Simulation summary

According to hybrid DFT (HSE06), a Si atom (bonded to 1 H at 1.61 Å and 3 Si at 2.35 to 2.37 Å; bonded to the added H; 1.5 Å into the Si from the interface) at interstitial H (charge +1; 0.7 Å into the Si from the interface) in a stack of SiO2 on (111)-oriented Si (remark: one small model of the interface) has a q_IAO(Si) in the ground state of 0.10 e.